compound	system	theory	q_Bader of the reacting Ti atom at the transition state [e]	q_Bader of the reacting C atom at the transition state [e]	q_Bader of the reacting S atom at the transition state [e]
pristine TiN(100)	reaction C2H5S* → C2H5* + S* at a full inhibitor layer of diethyl disulfide (bound by Et2S2 → 2 C2H5S*; 2.8 per nm²), 1.78 nm² cell	r²SCAN+rVV10	1.89	-0.18	-0.78